formula & symmetry & method & result \\
\hline
Y$_{6}$RuCu$_{5}$ & No. 65 & r²SCAN & average QTAIM atomic volume of Y 16.3 Å3; average QTAIM atomic volume of Ru 29.0 Å3; average QTAIM atomic volume of Cu 24.0 Å3 \\
MgB4O7 & Cmcm & r²SCAN & average QTAIM atomic volume of Mg 4.9 Å3; average QTAIM atomic volume of B 1.2 Å3; average QTAIM atomic volume of O 11.6 Å3 \\
BaTe$_{4}$Cl$_{6}$ & No. 2 & r2SCAN+rVV10 & average QTAIM atomic volume of Ba 28.0 Å3; average QTAIM atomic volume of Te 31.5 Å3; average QTAIM atomic volume of Cl 32.6 Å3 \\
SrY$_{6}$Te$_{8}$ & No. 225 & r2SCAN+rVV10 & average QTAIM atomic volume of Sr 18.9 Å3; average QTAIM atomic volume of Y 17.1 Å3; average QTAIM atomic volume of Te 43.0 Å3 \\